Calculated properties

With DFT-r2SCAN, we obtain for Hf4Zr2Sn3N4 (space group P-6m2, #187) (nonmagnetic calculation) a calculated energy band gap of 0.0 eV.